{"compound": "α-Ga4GeO8", "system": "H(i)^{×}, supercell size: 26 atoms, reference: pure elements", "method": "PBE", "remark": "doubtful: it includes the strain energy of another functional's geometry", "defect formation energy [eV]": 1.21}
{"compound": "triclinic Cs1 S4 Sb2", "space_group": "P-1", "system": "Va(S)^{×} (site 4 of 4), supercell size: 28 atoms, reference: pure elements", "method": "MACE-MPA-0 (machine-learned potential)", "defect formation energy [eV]": 1.30}
{"compound": "tetragonal Ga1 Pt6 Sn1", "space_group": "P4/mmm", "system": "Va(Sn)^{×}, supercell size: 32 atoms, reference: pure elements", "method": "PBE", "defect formation energy [eV]": 2.70}
{"compound": "Mg3ZnO4", "space_group": "R-3m", "system": "neutral Mg vacancy (site 1 of 2), 32-atom cell, from the pure elements", "method": "SevenNet-l3i5 (machine-learned potential)", "defect formation energy [eV]": 7.12}
{"compound": "B20 cobalt monosilicide", "space_group": "P2_13", "system": "Va(Co)^{×}, supercell of 32 atoms, under silicon-rich conditions", "method": "PBE", "remark": "doubtful: it includes the strain energy of another functional's geometry", "defect formation energy [eV]": 0.24}
{"compound": "rhombohedral ordered In0.5Ga0.5Te", "space_group": "R-3m", "system": "Te(In)^{×}, supercell size: 28 atoms, reference: pure elements", "method": "r2SCAN", "defect formation energy [eV]": 1.09}
{"compound": "Ni3S4", "space_group": "Fd-3m", "system": "neutral Ni vacancy (6-fold site), 28-atom cell, Ni-rich", "method": "optB86b-vdW", "remark": "doubtful: it includes the strain energy of another functional's geometry", "defect formation energy [eV]": 2.15}
{"compound": "monoclinic As3 Ga2 In3 Sb2", "space_group": "Cm", "system": "In(Sb)^{×} (next to 4 In), supercell size: 30 atoms, reference: pure elements", "method": "PBEsol+D3", "remark": "doubtful: it includes the strain energy of another functional's geometry", "defect formation energy [eV]": 1.00}
{"compound": "Mg2Pb2SSe3", "space_group": "P1", "system": "neutral Se-on-S antisite (next to 2 Mg and 4 Pb), 32-atom cell, from the pure elements", "method": "PET-OMat-S (machine-learned potential)", "defect formation energy [eV]": 0.11}
{"compound": "hexagonal N2 Nb1 Zr1", "space_group": "P-6m2", "system": "Zr(Nb)^{×}, supercell size: 36 atoms, reference: pure elements", "method": "PET-OMat-S (machine-learned potential)", "defect formation energy [eV]": -1.38}
{"compound": "monoclinic ordered Ge0.5Si0.5O2", "space_group": "P2_1", "system": "Va(O)^{×} (site 2 of 4), supercell size: 24 atoms, reference: pure elements", "method": "PBEsol", "defect formation energy [eV]": 3.05}
{"compound": "rhombohedral ordered Ge0.7Si0.3", "space_group": "R3m", "system": "Va(Si)^{×} (site 3 of 3), supercell of 30 atoms, under germanium-rich conditions", "method": "PBEsol", "remark": "doubtful", "defect formation energy [eV]": 2.52}